{"formula": "pseudomorphic Al0.25Ga0.75N layer on a GaN(0001) substrate", "case": "N atom (bonded to 4 Ga at 1.93 to 1.97 Å; 3.2 Å from the defect's centre; 6.1 Å into the GaN from the interface at the N face (000-1) of GaN) at an N vacancy (charge +1; 6.2 Å into the GaN from the interface at the N face (000-1) of GaN) in a stack", "xc": "HSE", "remark": "one small model of the interface; the alloy is an ordered stand-in", "IAO atomic charge of nitrogen in the electronic ground state [e]": -0.84}